formula, space group, system, method, result
Sn3Cd2O8, "C2/m, #12", at 3 GPa, r²SCAN, computed lowest direct bandgap 1.999 eV
CdLiKSe2, "I-4m2, #119", -, PET-OMAD-S (machine-learned potential), frequency of the lowest Γ-point optical mode (negative values denote imaginary frequencies) 61.72 cm-1